First-principles data

- NH2 adsorbed on AlN(10-10) with one OH on each top Al and one H on each top N, associative (non-dissociative) adsorption at 1.08 nm⁻²: RPBE-D3//r²SCAN+rVV10 (remark: not checked against measurements; the surface is metastable, as it has a lower form) Ead (negative values indicate attraction to the surface) -0.36 eV
- SiMe4 adsorbed on Si(100)-(2×1), with one NH2 and one H on each dimer, and every NH2 on the same side of the row, coverage 0.85 per nm², intact: ωB97M-V//r²SCAN+rVV10 (remark: not checked against measurements) Ead (negative values indicate attraction to the surface) -0.42 eV
- RuO4 adsorbed on bare β-Ga2O3(010), coverage 0.73 per nm², intact: HSE06-D3//r²SCAN+rVV10 (remark: not checked against measurements; its spin isn't that in which it was relaxed; the program warned about an electronic state; the gap nearly closes, so it's sensitive to the cell and method; the surface is metastable, as it has a lower form) Ead (negative values indicate attraction to the surface) -1.45 eV
- adsorbed HF on Al/Ru-terminated RuAl(110): rev-vdW-DF2 (remark: this method missed its lab check) adsorption energy, with more negative values meaning stronger binding -0.26 eV
- HCl on the Si-terminated (110) surface of Mo3Si precovered with 11.8 N/nm², in-plane cell area 1.35 nm²: RPBE//rev-vdW-DF2 (remark: the same calculation in rev-vdW-DF2 missed its lab check on clean surfaces; the surface itself rearranges; the layer rearranges into a lower form than its reference; an adsorbed state may be short-lived; may include a further rebuilding of the surface) adsorption energy, with more negative values meaning stronger binding 0.04 eV, weakening of adsorption relative to the clean surface (positive if weaker) -0.08 eV
- WOCl4 on clean Mo(110), associative (non-dissociative) adsorption at 0.89 nm⁻²: rev-vdW-DF2 (remark: the same calculation in r2SCAN+rVV10 missed its lab check; partly dissociated, with a bond stretched by over 18%; at best metastable, as a reacted form is lower in r2SCAN+rVV10) Ead (negative values indicate attraction to the surface) -5.05 eV
- HBr on the bare (11-20) face of 4H-SiC, associative (non-dissociative) adsorption at 0.93 nm⁻²: r²SCAN+rVV10 (remark: this method missed its lab check; at best metastable, as a reacted form is lower in r2SCAN+rVV10) Ead (negative values indicate attraction to the surface) -0.61 eV
- SiH3(NiPr2)/α-cristobalite SiO2(101) with 4.9 F nm⁻², associative (non-dissociative) adsorption at 0.61 nm⁻²: rev-vdW-DF2//r²SCAN+rVV10 (remark: not checked against measurements) Ead (negative values indicate attraction to the surface) -0.40 eV
- adsorbed (CH3)3CNH2 on Rh(111) with preadsorbed F at 9.9 atoms/nm², in-plane cell area 1.01 nm²: rev-vdW-DF2 (remark: this method missed its lab check on clean surfaces) adsorption energy, with more negative values meaning stronger binding -2.39 eV, weakening of adsorption relative to the clean surface (positive if weaker) -0.95 eV
- N2O adsorbed on W(110)-(2×1)-O with 0.5 ML O in threefold hollows, associative (non-dissociative) adsorption at 0.88 nm⁻²: rev-vdW-DF2 (remark: not checked against measurements; at best metastable, as a reacted form is lower in r2SCAN+rVV10) Ead (negative values indicate attraction to the surface) -1.19 eV
- CH2CCH2 adsorbate on delta-Ni2Si(100) indexed with b < a < c, Ni termination, precovered with Cl at 1.9 nm⁻², in-plane cell area 1.05 nm²: rev-vdW-DF2 (remark: this method missed its lab check on clean surfaces; the layer rearranges into a higher form than its reference, and a lower one may exist) adsorption energy, with more negative values meaning stronger binding -1.48 eV, weakening of adsorption relative to the clean surface (positive if weaker) 0.27 eV
- CH2CHCHCH2-precovered Ru(0001) (2.0 CH2CHCHCH2 per nm²) with adsorbed CH3CH(CH3)OH, in-plane cell area 1.02 nm²: optB88-vdW//rev-vdW-DF2 (remark: the same calculation in rev-vdW-DF2 missed its lab check on clean surfaces) adsorption energy, with more negative values meaning stronger binding -0.84 eV, weakening of adsorption relative to the clean surface (positive if weaker) 0.13 eV
- TaF5 on the Al-terminated (110) surface of Al3Ta precovered with 17.9 Ta/nm², in-plane cell area 1.4 nm²: rev-vdW-DF2 (remark: this method missed its lab check on clean surfaces; an adsorbed state may be short-lived; it may split as it lands) adsorption energy, with more negative values meaning stronger binding -4.47 eV, weakening of adsorption relative to the clean surface (positive if weaker) -2.26 eV
- CF2 on fluorinated bixbyite Y2O3(111) (9.3 F/nm²), associative (non-dissociative) adsorption at 0.52 nm⁻²: RPBE-D3//r²SCAN+rVV10 (remark: not checked against measurements; one of several forms of this termination; at best metastable, as a reacted form is lower in r2SCAN+rVV10) Ead (negative values indicate attraction to the surface) -1.13 eV
- C2H4 adsorbed on fluorinated monoclinic ZrO2(-111), with 18.0 F per nm², coverage 0.75 per nm², intact: ωB97M-V//r²SCAN+rVV10 (remark: not checked against measurements; the surface is metastable, as it has a lower form) Ead (negative values indicate attraction to the surface) -0.51 eV
- TaCl5 adsorbed on bare β-Si3N4(0001), coverage 0.67 per nm², intact: HSE06-D3//r²SCAN+rVV10 (remark: not checked against measurements; partly dissociated, with a bond stretched by over 18%; the surface is metastable, as it has a lower form) Ead (negative values indicate attraction to the surface) -5.00 eV